Crystal & Space group & Functional & Volume [Å³/atom] \\
\hline
orthorhombic MgZn$_4$O$_5$ & Immm, no. 71 & rigid-ion Morse (force field) & 9.1 \\
tetragonal SrPbZnReO$_6$ & I$\bar{4}$, no. 82 & r²SCAN & 12.6 \\